| formula | case | method | remark | electronic energy change of the reaction, ΔE [eV] | ΔG_rxn (200 °C, each gas at 1 bar) [eV] | ΔG_rxn (300 °C, each gas at 1 bar) [eV] | ΔG_rxn (400 °C, each gas at 1 bar) [eV] |
|---|---|---|---|---|---|---|---|
| reaction 3 MoO2Br2(g) + 2 Si2H6(g) → Mo(s) + 2 MoOBr3(g) + 4 SiO(g) + 6 H2(g) | - | optB88-vdW//rev-vdW-DF2 | this method missed its lab check, putting depositions too far uphill | 5.51 | 0.82 | -0.09 | -0.99 |
| reaction 5 MoOCl4(g) + 4 Si2Cl6(g) + 17 H2(g) → Mo5Si3(s) + 5 SiCl4(g) + 24 HCl(g) + 5 H2O(g) | - | optB88-vdW//rev-vdW-DF2 | this method missed its lab check, putting depositions too far uphill | 6.14 | 1.06 | -0.15 | -1.32 |
| reaction 13/2 ScSi(s) + ScCp3(g) → 15/2 ScH2(s) + 13/2 SiC(s) + 17/2 C(s) | - | RPBE//rev-vdW-DF2 | this method missed its lab check, putting depositions too far uphill | -2.69 | -1.93 | -1.49 | -1.05 |
| the reaction Co(iPr-amd)2(g) + 4 SiH2I2(g) → CoSi2(s) + 2 SiI4(g) + 4 CH3CCH(g) + 2 CH3CN(g) + 10 H2(g) + N2(g) | iPr-amd: N,N'-diisopropylacetamidinate | r²SCAN+rVV10//rev-vdW-DF2 | this method missed its lab check, putting depositions too far uphill | 12.80 | 1.48 | -0.45 | -2.40 |